Simulation summary

With DD-RSH-CAM, we obtain for Pd_i in 2H-MoTe2 a distance from the Pd atom to its nearest neighbour, Te (charge 0) of 2.52 Å.